{"formula": "Sr2LaO3", "sg": "C2/m, monoclinic", "xc": "r2SCAN+rVV10", "width of the clear window above the lowest plasmon [eV]": 0.69, "width of the hyperbolic range of photon energy [eV]": 0.00, "chroma C*": 62, "lightness L*": 52, "redness a*": 40, "yellowness b*": 48}
{"formula": "Rb12Ag3O5", "sg": "P321, trigonal", "xc": "r2SCAN+rVV10", "width of the clear window above the lowest plasmon [eV]": 0.78, "width of the hyperbolic range of photon energy [eV]": 0.40, "chroma C*": 25, "lightness L*": 27, "redness a*": 17, "yellowness b*": -18}
{"formula": "Nd3ON2", "sg": "Immm", "xc": "DFT-r2SCAN", "width of the clear window above the lowest plasmon [eV]": 0.50, "width of the hyperbolic range of photon energy [eV]": 0.00, "chroma C*": 31, "lightness L*": 32, "redness a*": 18, "yellowness b*": -25}
{"formula": "CaScO2", "sg": "Fd-3m, cubic", "xc": "DFT-r2SCAN", "width of the clear window above the lowest plasmon [eV]": 3.08, "width of the hyperbolic range of photon energy [eV]": 0.00, "chroma C*": 52, "lightness L*": 90, "redness a*": -9, "yellowness b*": 51}
{"formula": "Y3S3Cl", "sg": "Pm-3m, cubic", "xc": "DFT-r2SCAN", "width of the clear window above the lowest plasmon [eV]": 0.29, "width of the hyperbolic range of photon energy [eV]": 0.00, "chroma C*": 16, "lightness L*": 37, "redness a*": -15, "yellowness b*": 3}
{"formula": "Mg3VO2N2", "sg": "R-3m, rhombohedral", "xc": "DFT-r2SCAN", "width of the clear window above the lowest plasmon [eV]": 0.29, "width of the hyperbolic range of photon energy [eV]": 0.09, "chroma C*": 13, "lightness L*": 50, "redness a*": 2, "yellowness b*": -13}
{"formula": "Cu4SiS5", "sg": "I-4", "xc": "DFT-r2SCAN", "width of the clear window above the lowest plasmon [eV]": 0.00, "width of the hyperbolic range of photon energy [eV]": 0.00, "chroma C*": 18, "lightness L*": 37, "redness a*": -15, "yellowness b*": -9}
{"formula": "K2Cu3Se3", "sg": "Cmc2_1, orthorhombic", "xc": "r2SCAN+rVV10", "width of the clear window above the lowest plasmon [eV]": 1.62, "width of the hyperbolic range of photon energy [eV]": 1.39, "chroma C*": 15, "lightness L*": 33, "redness a*": -2, "yellowness b*": -15}